DFT results

formula & symmetry & case & theory & remark & result \\
\hline
orthorhombic LuSi & #63 & Si_Lu-V_Lu pair & r²SCAN + transition-state theory with r²SCAN vibrations & this method missed its lab check on diffusion in compounds; its lowest form is 2 × Lu vacancy plus Si interstitial; a lower path may exist & log10 of the defect's own diffusion coefficient in cm²/s at 300 °C (along c) -17.3 \\
vacant Rh site on the Rh/Si-terminated (101) facet of RhSi (structure type MnP) & - & most stable of the surface-atom displacements tried in the original surface cell & RPBE + transition-state theory with r²SCAN vibrations & the same calculation in r2SCAN missed its lab check on pure metals' adatoms; a lower path may exist & log10 of the defect's own diffusion coefficient in cm²/s at 300 °C (across [010]) -20.6; log10 of the surface mass-transport diffusivity δD in cm³/s at 100 °C (across [010], stoichiometric crystal) -53.8; log10 of the surface mass-transport diffusivity δD in cm³/s at 300 °C (across [010], stoichiometric crystal) -38.0; log10 of the surface mass-transport diffusivity δD in cm³/s at 400 °C (across [010], stoichiometric crystal) -33.6 \\
Cu adatom on Al-terminated D513 Cu2Al3(0001) & - & most stable of the surface-atom displacements tried in the original surface cell & RPBE + transition-state theory with r²SCAN vibrations & the same calculation in r2SCAN missed its lab check on pure metals' adatoms; this form of the face wouldn't be stable in equilibrium & log10 of the defect's own diffusion coefficient in cm²/s at 300 °C -10.5 \\
NbSi2 & P6222 & Si on Nb's site paired with one Nb vacancy & r²SCAN + transition-state theory with r²SCAN vibrations & this method missed its lab check on diffusion in compounds; a lower path may exist & log10 of the defect's own diffusion coefficient in cm²/s at 300 °C (in the basal plane) -39.5 \\